| compound | symmetry | functional | result | measured |
|---|---|---|---|---|
| orthorhombic TlNO3 | No. 62 | PBEsol | crystal density 5.65 g cm⁻³ | TlNO3 (orthorhombic, Pnma): density 5.55 g/cm³ |
| rhombohedral Rb-Hg-In compound Rb2Hg3In | No. 166 | r2SCAN | crystal density 7.58 g cm⁻³; E_hull (compound itself excluded from the hull) 59 meV per atom; crystal binding energy relative to isolated atoms 1.10 eV atom⁻¹; density of states at the Fermi energy 0.47 per eV per atom | - |
| rhombohedral calcium carbide CaC6 | No. 166 | r2SCAN | crystal density 2.57 g cm⁻³; crystal binding energy relative to isolated atoms 6.89 eV atom⁻¹; density of states at the Fermi energy 0.20 per eV per atom | - |
| orthorhombic zirconium oxide Zr3O | No. 65 | r2SCAN | crystal density 6.76 g cm⁻³; crystal binding energy relative to isolated atoms 6.49 eV atom⁻¹; density of states at the Fermi energy 0.441 per eV per atom | - |
| tetragonal Os4ReW2TaB2 | No. 127 | PBE | crystal density 18.62 g cm⁻³; E_hull (compound itself excluded from the hull) 168 meV per atom; crystal binding energy relative to isolated atoms 8.01 eV atom⁻¹; density of states at the Fermi energy 0.36 per eV per atom | - |
| orthorhombic cesium silver fluoride Cs5Ag2F8 | No. 71 | PBE | crystal density 3.98 g cm⁻³; E_hull (compound itself excluded from the hull) 47 meV per atom; crystal binding energy relative to isolated atoms 3.32 eV atom⁻¹ | - |
| triclinic WO5Te | No. 2 | r2SCAN+D4 | crystal density 6.75 g cm⁻³; E_hull (compound itself excluded from the hull) 29 meV per atom | - |
| hexagonal lanthanum zinc iodide La2Zn2I | No. 194 | PBE | crystal density 6.19 g cm⁻³; E_hull (compound itself excluded from the hull) -23 meV per atom; crystal binding energy relative to isolated atoms 3.09 eV atom⁻¹; density of states at the Fermi energy 0.99 per eV per atom | - |
| CsRhPtAs2 | I-4m2 | r2SCAN | crystal density 7.71 g cm⁻³; crystal binding energy relative to isolated atoms 4.10 eV atom⁻¹; density of states at the Fermi energy 0.665 per eV per atom | - |
| claudetite (As2O3) | P21/c | r2SCAN+D4 | crystal density 4.23 g cm⁻³; E_hull (compound itself excluded from the hull) -124 meV per atom | density 4020 kg/m³, or 4.02 g/cm³ (monoclinic (claudetite II)) |
| wurtzite-derived β-GaCuO2 | - | r2SCAN | crystal density 5.76 g cm⁻³; E_hull (compound itself excluded from the hull) 174 meV per atom; crystal binding energy relative to isolated atoms 4.44 eV atom⁻¹ | GaCuO2 (R-3m): density 6.034 g/cm³ (X-ray) |
| rhombohedral sodium bismuth telluride NaBiTe2 | No. 166 | r2SCAN+rVV10 | crystal density 6.27 g cm⁻³; E_hull (compound itself excluded from the hull) -62 meV per atom; crystal binding energy relative to isolated atoms 2.82 eV atom⁻¹ | - |
| orthorhombic CrLi2HO2 | No. 44 | r2SCAN | crystal density 3.34 g cm⁻³; crystal binding energy relative to isolated atoms 4.18 eV atom⁻¹ | - |
| La2Ni12Zn5 | R32 | r2SCAN | crystal density 8.53 g cm⁻³; E_hull (compound itself excluded from the hull) 22 meV per atom; crystal binding energy relative to isolated atoms 3.98 eV atom⁻¹; density of states at the Fermi energy 0.67 per eV per atom | - |
| Be2AlCl2F5 | C2/m | r2SCAN | crystal density 2.27 g cm⁻³; E_hull (compound itself excluded from the hull) 24 meV per atom; crystal binding energy relative to isolated atoms 4.89 eV atom⁻¹ | - |
| cubic cesium sodium yttrium fluoride Cs2NaYF6 | No. 225 | PBE | crystal density 4.19 g cm⁻³; E_hull (compound itself excluded from the hull) -21 meV per atom; crystal binding energy relative to isolated atoms 4.70 eV atom⁻¹ | - |
| LiYO2 | Pnma | PBEsol | crystal density 4.35 g cm⁻³ | LiYO2 (phase not stated): density 4.12 g/cm³ |
| rhombohedral AcLaBa3Sb2Se3 | No. 160 | r2SCAN+rVV10 | crystal density 5.71 g cm⁻³; crystal binding energy relative to isolated atoms 4.84 eV atom⁻¹ | - |
| LiMo3Se3 | P63/m | r2SCAN | crystal density 5.65 g cm⁻³; crystal binding energy relative to isolated atoms 4.42 eV atom⁻¹ | - |
| orthorhombic tantalum manganese boride TaMnB | No. 63 | r2SCAN | crystal density 11.22 g cm⁻³; E_hull (compound itself excluded from the hull) 90 meV per atom; crystal binding energy relative to isolated atoms 6.29 eV atom⁻¹; density of states at the Fermi energy 0.47 per eV per atom | - |
| monoclinic BaO2H2 | No. 8 | r2SCAN+rVV10 | crystal density 4.10 g cm⁻³; crystal binding energy relative to isolated atoms 4.43 eV atom⁻¹ | BaO2H2 (phase not stated): density 4.5 g/cm³ (powder, relative density) |
| monoclinic thallium hafnium chloride Tl2HfCl6 | No. 14 | r2SCAN+rVV10 | crystal density 5.45 g cm⁻³; E_hull (compound itself excluded from the hull) -92 meV per atom; crystal binding energy relative to isolated atoms 3.98 eV atom⁻¹ | Tl2HfCl6 (Fm-3m): density 5.25 g/cm³ |
| trigonal bismuth tin telluride Bi4SnTe7 | No. 156 | r2SCAN+rVV10 | crystal density 7.40 g cm⁻³; E_hull (compound itself excluded from the hull) 10 meV per atom; crystal binding energy relative to isolated atoms 2.86 eV atom⁻¹ | - |
| LiFePt2 | Cmmm | r2SCAN | crystal density 13.98 g cm⁻³; E_hull (compound itself excluded from the hull) -25 meV per atom; crystal binding energy relative to isolated atoms 4.92 eV atom⁻¹; density of states at the Fermi energy 0.36 per eV per atom | - |
| Cs2HfAl2As4 | P42/mcm | r2SCAN+rVV10 | crystal density 4.95 g cm⁻³; E_hull (compound itself excluded from the hull) 53 meV per atom; crystal binding energy relative to isolated atoms 3.86 eV atom⁻¹ | - |
| C15b Ni4MgY | - | r2SCAN | crystal density 6.90 g cm⁻³; E_hull (compound itself excluded from the hull) -41 meV per atom; crystal binding energy relative to isolated atoms 4.41 eV atom⁻¹; density of states at the Fermi energy 0.60 per eV per atom | - |
| trigonal strontium tin telluride Sr2SnTe3 | No. 164 | r2SCAN+rVV10 | crystal density 5.27 g cm⁻³; E_hull (compound itself excluded from the hull) 42 meV per atom; crystal binding energy relative to isolated atoms 3.89 eV atom⁻¹ | - |
| tetragonal BaICl | No. 129 | r2SCAN+rVV10 | crystal density 4.73 g cm⁻³; E_hull (compound itself excluded from the hull) 9 meV per atom; crystal binding energy relative to isolated atoms 4.27 eV atom⁻¹ | BaICl (Pnma): density 4.6 g/cm³ (Eu-doped) |
| tetragonal sodium lead titanium oxide Na2PbTiO4 | No. 129 | r2SCAN | crystal density 4.79 g cm⁻³; E_hull (compound itself excluded from the hull) 82 meV per atom; crystal binding energy relative to isolated atoms 4.85 eV atom⁻¹ | - |
| Na3Ni4(BO3)4 | R3 | r2SCAN+U | crystal density 3.37 g cm⁻³; E_hull (compound itself excluded from the hull) 129 meV per atom | - |
| orthorhombic manganese bromide MnBr2 | No. 33 | r2SCAN+U+rVV10 | crystal density 3.84 g cm⁻³ | MnBr2 (P-3m1): density 4.38 g/cm³ (given as specific gravity) |
| Cs2LiLaBr6 | R-3m | r2SCAN+rVV10 | crystal density 4.19 g cm⁻³; E_hull (compound itself excluded from the hull) 26 meV per atom; crystal binding energy relative to isolated atoms 3.73 eV atom⁻¹ | Cs2LiLaBr6 (elpasolite, Fm-3m): density 4.2 g/cm³ (single crystal, Ce-doped) |